Computed values

Compound, Symmetry, Theory, Result
BaGa2Se2S2, Cccm, r²SCAN+rVV10, Vzz(Ba) 5.67 ×10²¹ V/m²; barium electric field gradient (EFG) asymmetry parameter 0.72; magnitude of the Ba quadrupole coupling constant 32.3 MHz; highest zero-field quadrupole resonance frequency of the Ba nuclei 17.5 MHz; Vzz(Ga) -2.22 ×10²¹ V/m²; gallium electric field gradient (EFG) asymmetry parameter 0.80
C7H4AgNO2S2, P2_1/c, hybrid DFT (HSE06), theoretical minimum vertical gap between the valence and conduction bands 2.61 eV; theoretical Eg (with SOC) 2.57 eV
TaNb2W3Mo6, Immm, DFT (r2SCAN), atomic volume 16.2 Å³/atom
SrPtAl2Si, I4mm, DFT (r2SCAN), incompressibility 93 GPa
Mg5Ag4Zn2, P-1, DFT (r2SCAN), Vzz(Zn) 0.94 ×10²¹ V/m²; zinc electric field gradient (EFG) asymmetry parameter 0.44; magnitude of the Zn quadrupole coupling constant 2.77 MHz; highest zero-field quadrupole resonance frequency of the Zn nuclei 0.802 MHz
Ba3Pd9SbP2, P-3m1, DFT (r2SCAN), R at λ = 450 nm 37 %; R at λ = 550 nm 39 %; R at λ = 633 nm 34 %; R at λ = 650 nm 35 %
CaCuSb2, P4/nmm, DFT (r2SCAN), number of 3d electrons per copper atom in filled states 9.8; mean energy of the filled copper 3d states measured from the Fermi level -3.18 eV; number of 5s electrons per antimony atom in filled states 1.8; mean energy of the filled antimony 5s states measured from the Fermi level -9.25 eV; number of 5p electrons per antimony atom in filled states 4.0; mean energy of the filled antimony 5p states measured from the Fermi level -2.66 eV
AcMg2Ag, Cmcm, DFT (r2SCAN), real dielectric function ε1(633 nm) -13; dielectric loss factor ε″ at 633 nm wavelength 23